Computed values

r²SCAN gives the V_Ag⁰ defect in tetragonal Ag₂Pd₉Pt (space group P4/mmm, no. 123) (24-site supercell) a maximum atomic displacement in the host lattice of 0.078 Å.